At the r²SCAN+U level, CoIrAsO6 (P-31c) shows a vibrational free energy (50 K) of 73 meV/atom, a vibrational free energy (100 K) of 72 meV/atom, a vibrational free energy (200 K) of 64 meV/atom, a vibrational free energy (298 K) of 50 meV/atom, a vibrational free energy (600 K) of -28 meV/atom and a vibrational free energy (1000 K) of -186 meV/atom.